[ωB97M-V/SMD//B3LYP-D4 with no outer waters] [Ga(HO₂)₂(H₂O)₄]⁺ in aqueous solution, octahedral, singlet, ligand bound by 2 O, protonated at O ×2; ligand, in any protonation state: peroxide: Wiberg bond index between Ga and the ligand O atom = 0.56, smallest WBI between Ga and a coordinated water molecule = 0.34, largest Wiberg index between gallium and any aqua ligand = 0.35